Calculated properties

Sc4ZrO4 [I4/m]
functional: SevenNet-0 (machine-learned potential)
c44: 59.05 GPa
ν (Hill average): 0.345
polycrystalline longitudinal sound velocity: 7.083 km s⁻¹
transverse sound velocity vt of the polycrystalline aggregate: 3.449 km s⁻¹
Debye temperature ΘD from the average sound velocity: 487.8 K

YTeBr [Pmmn], (001) biaxial strain, ε = +2%
functional: GW (G₀W₀@HSE06)
theoretical smallest direct gap: 3.012 eV

Cu2MgSiS4 [I-42m]
functional: DFT (r2SCAN)
theoretical VBM–CBM gap: 2.15 eV
observed: Cu2MgSiS4 (orthorhombic, Pmn21): band gap 3.2 eV

KLu2NbO6 [C2/m]
functional: hybrid DFT (HSE06)
theoretical smallest direct gap: 5.103 eV

CaPdF6 [Fm-3m], (111) biaxial strain, ε = +1%
functional: hybrid DFT (HSE06)
theoretical smallest direct gap: 4.327 eV

RuCu3 [I4/mmm]
functional: PET-MAD-S 1.6 (machine-learned potential)
softest optical mode frequency at q = 0 (negative if unstable): 149.7 1/cm

InGa2AlSb4 [Amm2], (100) biaxial strain, ε = -3%
functional: r2SCAN+D4
theoretical smallest direct gap: 0.406 eV

SrRhAl4Si2 [P4/mmm]
functional: HSE12s
density of states N(E) averaged over approximately EF ± 0.2 eV: 0.179 states/eV per atom